First-principles data

Q: What does r2SCAN+rVV10 give for PbSn2S5 in Pnma?
A: The electron effective mass in the lightest direction is 0.26 m₀, the electron density-of-states effective mass is 1.32 m₀, the CB to CB+1 separation ΔE at the CBM k-point is 0.00 eV, the smallest splitting between the lowest and next conduction bands near the conduction band minimum is 0.00 eV, the magnitude of the exchange splitting of the conduction band edge is 0.00 eV and the hole effective mass in the lightest direction is 0.41 m₀.

Q: What does r2SCAN+rVV10 give for α-GeTe in R3m?
A: The electron effective mass in the lightest direction is 0.09 m₀, the effective electron mass m_n* in the direction of largest mass is 0.32 m₀, the electron density-of-states effective mass is 0.60 m₀, the CB to CB+1 separation ΔE at the CBM k-point is 0.29 eV, the smallest splitting between the lowest and next conduction bands near the conduction band minimum is 0.23 eV and the magnitude of the exchange splitting of the conduction band edge is 0.00 eV.

Q: What does r2SCAN+rVV10 give for ScSnS₃ in R3̄?
A: The electron effective mass in the lightest direction is 0.49 m₀, the effective electron mass m_n* in the direction of largest mass is 17.12 m₀, the CB to CB+1 separation ΔE at the CBM k-point is 1.11 eV, the smallest splitting between the lowest and next conduction bands near the conduction band minimum is 0.92 eV, the magnitude of the exchange splitting of the conduction band edge is 0.00 eV and the hole effective mass in the lightest direction is 0.46 m₀.

Q: What does r2SCAN give for Zn₄Ga₂As₃I₅ in Pmm2?
A: The electron effective mass in the lightest direction is 0.09 m₀, the effective electron mass m_n* in the direction of largest mass is 0.28 m₀, the CB to CB+1 separation ΔE at the CBM k-point is 0.88 eV, the smallest splitting between the lowest and next conduction bands near the conduction band minimum is 0.77 eV, the magnitude of the exchange splitting of the conduction band edge is 0.00 eV and the hole effective mass in the lightest direction is 0.10 m₀.

Task: estimate the r2SCAN result for Bi2WO6 in Pbcn.
Answer: electron effective mass in the lightest direction 1.55 m₀, effective electron mass m_n* in the direction of largest mass 12.81 m₀, CB to CB+1 separation ΔE at the CBM k-point 0.02 eV, smallest splitting between the lowest and next conduction bands near the conduction band minimum 0.00 eV, magnitude of the exchange splitting of the conduction band edge 0.00 eV and hole effective mass in the lightest direction 3.02 m₀